crystal, space group, theory, remark, energy of formation [eV/atom]
Sc5Al3, P4/mmm, HSE, doubtful: it includes the strain energy of another functional's geometry, -0.38